Q: What does DFT-HSE06 give for tetragonal K2CdGeTe4 (space group I-42m)?
A: The computed band gap is 1.13 eV.

Task: estimate the GW (G0W0 from r²SCAN) result for tetragonal Ga2AlSb3 (space group I-4m2).
Answer: computed band gap 1.22 eV